Computed values

[transition-state theory on HSE06-D3(BJ)//r²SCAN+rVV10] amorphous SiO2 with 4.1 OH/nm², reaction O-H* + Si(NCO)4 → O-Si(NCO)3* + HNCO at a full inhibitor layer of (dimethylamino)trimethylsilane (bound by SiMe3(NMe2) + H* → SiC3H9* + C2H7N; 2.8 per nm²), surface cell area 1.45 nm², p = 10 Pa (remark: not checked against measurements; one patch of a glass that a learned potential made; the slab has a lower form; with estimated vibrations): base-10 logarithm of the per-site net rate in s⁻¹ at 150 °C, assuming no competing reactions = -27.8, base-10 logarithm of the per-site net rate in s⁻¹ at 250 °C, assuming no competing reactions = -23.2, base-10 logarithm of the per-site net rate in s⁻¹ at 350 °C, assuming no competing reactions = -20.0
[transition-state theory on optB88-vdW//r²SCAN+rVV10] Ru(0001) (clean surface), reaction Ru(tmm)(CO)3 → Ru(tmm)(CO)2* + CO* (Ru(tmm)(CO)3 = tricarbonyl(trimethylenemethane)ruthenium) at a full inhibitor layer of acetone (bound by acetone → C3H5O* + ½ H2; 4.4 per nm²), less one molecule per cell,, surface cell area 1.57 nm², p = 10 Pa (remark: not checked against measurements; a lower path may exist; from a constrained structure, not a true saddle; the inhibitors move aside, over an unknown barrier; the rate leaves out the wait in a deeper state, so may be far too fast; the top may be a constrained point on the way into the layer; with estimated vibrations): base-10 logarithm of the per-site net rate in s⁻¹ at 150 °C, assuming no competing reactions = 0.9, base-10 logarithm of the per-site net rate in s⁻¹ at 250 °C, assuming no competing reactions = 0.5, base-10 logarithm of the per-site net rate in s⁻¹ at 350 °C, assuming no competing reactions = -0.7
[transition-state theory on r²SCAN+rVV10] TiN(111), with a full layer of O in the places of the next N, and H on one O in three, carrying the product of Ru(chd)(CO)3 → Ru(chd)(CO)2* + CO, reaction Ru(chd)(CO)2* + H2 → Ru(chd)(CO)2(H2) (which leaves the surface), surface cell area 0.93 nm², p = 10 Pa (remark: not checked against measurements): base-10 logarithm of the per-site net rate in s⁻¹ at 150 °C, assuming no competing reactions = -2.4, base-10 logarithm of the per-site net rate in s⁻¹ at 250 °C, assuming no competing reactions = -1.2, base-10 logarithm of the per-site net rate in s⁻¹ at 350 °C, assuming no competing reactions = -0.4, base-10 logarithm of the per-site net rate in s⁻¹ at 450 °C, assuming no competing reactions = 0.2
[transition-state theory on rev-vdW-DF2//r²SCAN+rVV10] amorphous HfO2 slab terminated by 6.7 F per nm², reaction MoO2Cl2 → MoO2Cl* + Cl* at a full inhibitor layer of (dimethylamino)trimethylsilane (bound by SiMe3(NMe2) + F* → C2H6N* + SiC3H9F; 2.5 per nm²), less one molecule per cell,, surface cell area 1.19 nm², p = 10 Pa (remark: not checked against measurements; one patch of a glass that a learned potential made; the product can fall back, so it assumes a further step that takes 1 s; the slab has a lower form; with estimated vibrations): base-10 logarithm of the per-site net rate in s⁻¹ at 250 °C, assuming no competing reactions = -7.7, base-10 logarithm of the per-site net rate in s⁻¹ at 400 °C, assuming no competing reactions = -8.9, base-10 logarithm of the per-site net rate in s⁻¹ at 550 °C, assuming no competing reactions = -9.7
[transition-state theory on optB88-vdW//r²SCAN+rVV10] W(110) (clean surface), reaction [C2H3O2]* + MoO2(acac)2 → acac* + [C2H3O2]MoO2(acac)* (MoO2(acac)2 = bis(acetylacetonato)dioxomolybdenum) at a full inhibitor layer of acetic acid (bound by AcOH → C2H3O2* + ½ H2; 7.4 per nm²), less one molecule per cell,, surface cell area 1.48 nm², p = 10 Pa (remark: not checked against measurements; from a constrained structure, not a true saddle; its electronic state is in doubt; the final products' energy is unknown; with estimated vibrations): base-10 logarithm of the per-site net rate in s⁻¹ at 150 °C, assuming no competing reactions = -70.6, base-10 logarithm of the per-site net rate in s⁻¹ at 250 °C, assuming no competing reactions = -58.3, base-10 logarithm of the per-site net rate in s⁻¹ at 350 °C, assuming no competing reactions = -49.8
[transition-state theory on optB88-vdW//r²SCAN+rVV10] Co(0001) (clean surface), reaction Ru(EtCp)2 → C14H17Ru* + H* (by C-H scission; Ru(EtCp)2 = bis(ethylcyclopentadienyl)ruthenium) at a full inhibitor layer of butylphosphonic acid (bound by BuPO3H2 → PC4H10O3* + ½ H2; 5.4 per nm²), surface cell area 1.47 nm², p = 10 Pa (remark: not checked against measurements; a structure isn't fully relaxed; a surface atom is drawn up, over an unknown barrier; from a constrained structure, not a true saddle; the final products' energy is unknown; the inhibitors move aside, over an unknown barrier; with estimated vibrations): base-10 logarithm of the per-site net rate in s⁻¹ at 150 °C, assuming no competing reactions = -59.8, base-10 logarithm of the per-site net rate in s⁻¹ at 250 °C, assuming no competing reactions = -48.6, base-10 logarithm of the per-site net rate in s⁻¹ at 350 °C, assuming no competing reactions = -41.0
[transition-state theory on r²SCAN+rVV10] bare Cu(111), reaction TiI4 → TiI3* + I* at a full inhibitor layer of aniline (bound by aniline → C6H6N* + ½ H2; 5.4 per nm²), less one molecule per cell,, 1.48 nm² cell, gas at 10 Pa (remark: not checked against measurements; the product can fall back, so it assumes a further step that takes 1 s; with estimated vibrations): base-10 logarithm of the per-site net rate in s⁻¹ at 250 °C, assuming no competing reactions = -6.4, base-10 logarithm of the per-site net rate in s⁻¹ at 400 °C, assuming no competing reactions = -7.8, base-10 logarithm of the per-site net rate in s⁻¹ at 550 °C, assuming no competing reactions = -8.7
[transition-state theory on HSE06-D3(BJ)//r²SCAN+rVV10] amorphous WO3 with 4.1 OH per nm² (a model of tungsten's native oxide), reaction [C4H9O3P]H* + MoO2Cl2 → [C4H9O3P]MoO2Cl* + HCl at a full inhibitor layer of butylphosphonic acid (bound by BuPO3H2 + OH* → PC4H10O3* + H2O; 1.4 per nm²), less one molecule per cell,, 1.46 nm² cell, gas at 10 Pa (remark: not checked against measurements; a chelated product may be lower; a lower path may exist; from a constrained structure, not a true saddle; one patch of a glass that a learned potential made; the products lie above the transition state; the separated products may be too high; with estimated vibrations): base-10 logarithm of the per-site net rate in s⁻¹ at 250 °C, assuming no competing reactions = 1.2, base-10 logarithm of the per-site net rate in s⁻¹ at 400 °C, assuming no competing reactions = 0.9, base-10 logarithm of the per-site net rate in s⁻¹ at 550 °C, assuming no competing reactions = 0.6
[transition-state theory on rev-vdW-DF2//r²SCAN+rVV10] amorphous Al2O3 with 7.2 OH/nm², reaction [C6H6N]* + InMe3 → Me* + [C6H6N]InMe2 (InMe3 = trimethylindium) at a full inhibitor layer of aniline (bound by aniline + OH* → C6H6N* + H2O; 4.5 per nm²), surface cell area 1.11 nm², p = 10 Pa (remark: not checked against measurements; one patch of a glass that a learned potential made; the slab has a lower form; with estimated vibrations): base-10 logarithm of the per-site net rate in s⁻¹ at 150 °C, assuming no competing reactions = -25.5, base-10 logarithm of the per-site net rate in s⁻¹ at 250 °C, assuming no competing reactions = -21.3, base-10 logarithm of the per-site net rate in s⁻¹ at 350 °C, assuming no competing reactions = -18.4
[transition-state theory on r²SCAN+rVV10] (0001) face of 4H-SiC with a single OH on every outermost silicon, reaction O-H* + Hf(NEtMe)4 → O-Hf(NEtMe)3* + HNEtMe (Hf(NEtMe)4 = tetrakis(ethylmethylamido)hafnium), surface cell area 1.80 nm², p = 10 Pa (remark: this method missed its lab check on sticking probabilities; on the hexagonally stacked one of this polytype's two terraces): base-10 logarithm of the per-site net rate in s⁻¹ at 150 °C, assuming no competing reactions = 3.8, base-10 logarithm of the per-site net rate in s⁻¹ at 250 °C, assuming no competing reactions = 2.6, base-10 logarithm of the per-site net rate in s⁻¹ at 350 °C, assuming no competing reactions = 1.7, base-10 logarithm of the per-site net rate in s⁻¹ at 450 °C, assuming no competing reactions = 1.0